{"compound": "Fm-3m Cu(111)/Fdd2 Au2O3(110)", "method": "r²SCAN+rVV10", "shortest distance across [Å]": 1.89, "interface dipole [eV]": -1.14}
{"compound": "Fm-3m SrF2(111)/monolayer MoS2", "method": "r²SCAN+rVV10", "remark": "an idealized interface; this method failed its lab check", "inverse interface capacitance with frozen ions [m²/F]": 9.1, "added equivalent oxide thickness with frozen ions [Å]": 3.1}
{"compound": "P6/mmm YSi2(10-10)/P2_1/c HfO2(111)", "method": "r²SCAN+rVV10 with HSE06 band edges", "remark": "this method failed a lab check: a barrier's change between two metals on one substrate", "electron barrier [eV]": 1.50, "hole barrier [eV]": 4.16}
{"compound": "MgS/Zn0.9375Mg0.0625S0.75Te0.25, pseudomorphic on ZnSe(001)", "method": "HSE06+SOC", "electron barrier from the first layer into the second [eV]": -0.479, "hole barrier from the first layer into the second [eV]": -1.803, "calculated first layer's gap [eV]": 4.539, "calculated second layer's gap [eV]": 2.258}
{"compound": "a-HfO2/crystalline Pt3Al interface, with 2 O/nm² at the interface", "method": "r2SCAN", "remark": "a learned potential made the glass", "work function of the parted electrode [eV]": 5.508, "unrelaxed work of separation [J/m²]": 2.602}
{"compound": "F-43m VFeSb(110)/R3m BaTiO3(11-20) heterojunction", "method": "r²SCAN+rVV10 with HSE06 band edges", "valence offset (film less substrate) [eV]": 3.01, "conduction offset (film less substrate) [eV]": 0.78}
{"compound": "bilayer with Mo0.75W0.25Te2 on top of PtSTe", "method": "r²SCAN+rVV10 with HSE06 band edges", "electron barrier from the lower sheet into the upper [eV]": 0.018}
{"compound": "Fm-3m Co(100)/P4_2/mnm MgF2(100)", "method": "r²SCAN+rVV10", "shortest distance across [Å]": 2.13, "interface dipole [eV]": -0.27}
{"compound": "I4/mmm In(101)/Fm-3m CaS(100)", "method": "r²SCAN+rVV10 with HSE06 band edges", "remark": "this method failed a lab check: a barrier's change between two metals on one substrate", "electron barrier [eV]": 1.09, "hole barrier [eV]": 2.30}
{"compound": "P-doped TiSi(111)/Si(001) interface (P on Si site)", "system": "1.12·10¹⁴ at./cm²", "method": "r2SCAN", "remark": "the reference site may not be converged; an idealized interface; this method failed its lab check", "segregation energy (from the interior of Si) [eV]": -1.21, "segregation energy (from the interior of TiSi) [eV]": -0.36, "partition energy (inside TiSi less inside Si) [eV]": -0.85}
{"compound": "RhO2 contact to AlN(000-1)", "method": "r²SCAN with HSE06 band edges", "remark": "this method failed its lab check", "electron barrier [eV]": 2.94, "hole barrier [eV]": 2.67}
{"compound": "Rh2P on AlN(000-1)", "method": "r2SCAN", "interface energy [J/m²]": 2.51}